Computed values

With DFT-PBEsol, we obtain for Mg2HgZn2Se5 (space group I-4m2) (remark: without LO-TO splitting) a highest Γ-point phonon frequency of 328 1/cm.